PBEsol predicts that KAg2SbSe4 (I-42m) has a lattice constant a of 7.012 Å, a lattice constant c of 9.150 Å, a density of 5.112 g/cm³ and a mean distance to the nearest neighbour of 2.641 Å.